DFT results

r2SCAN+rVV10 shifted to the HSE06 gap run on 1T-PtS2 (P-3m1) finished: calculated energy difference ΔE (absorption onset minus band gap) = 0.40 eV, lowest photon energy with direct absorption coefficient α_dir ≥ 10 μm⁻¹ = 2.02 eV, optical absorption coefficient for vertical transitions at a wavelength of 589 nm = 19 per μm, limiting efficiency of a 0.5-micrometre-thick solar cell based on the direct absorption spectrum = 20.7 %
HSE06 run on hexagonal Tb2OSeF2 (P6_3/m, no. 176) (remark: 4f levels left out) finished: calculated bandgap energy = 3.8 eV